Simulation summary

a Ga vacancy near the interface of HfO2 on GaN(0001), 0.9 Å into the GaN from interface 1, the Ga face, (0001), of GaN against HfO2, at a site bonded to 3 N + 1 O / DFT-HSE06 (remark: one site in one model; a metastable level; this method missed its lab check) / position of the vertical -1 → -2 level above the top of the valence band of GaN 2.35 eV / energy gained by relaxing the defect in charge state -2 from the geometry of charge state -1 0.71 eV / position of the vertical -2 → -1 level above the top of the valence band of GaN 1.00 eV / energy gained by relaxing the defect in charge state -1 from the geometry of charge state -2 0.64 eV / configuration coordinate displacement ΔQ for the -1/-2 transition 2.3 amu^½ Å
a Ga vacancy near the interface of pseudomorphic Al0.5Ga0.5N on GaN(0001), 3.6 Å into the GaN from interface 1, the Ga face, (0001), of GaN against Al0.5Ga0.5N, at a site bonded to 4 N / DFT-HSE06 (remark: one site in one model; a metastable level; the defect moves or rebonds away from this site; a broken-symmetry spin state; this method missed its lab check; includes rebonding) / position of the vertical +2 → +1 level above the top of the valence band of GaN 2.00 eV / energy gained by relaxing the defect in charge state +1 from the geometry of charge state +2 1.06 eV / configuration coordinate displacement ΔQ for the +2/+1 transition 12.0 amu^½ Å
V_Ga near the interface of SiO2 on polar GaN surfaces, 0.6 Å into the GaN from interface 1 (Ga-face (0001) GaN against SiO2), site bonded to 3 N + 1 O / DFT-HSE06 (remark: one site in one model; a metastable level; includes a wider rearrangement of the stack; the carrier is trapped on other atoms nearby; this method missed its lab check; includes rebonding) / position of the vertical 0 → +1 level above the top of the valence band of GaN 1.89 eV / energy gained by relaxing the defect in charge state +1 from the geometry of charge state 0 1.15 eV / configuration coordinate displacement ΔQ for the +1/0 transition 6.4 amu^½ Å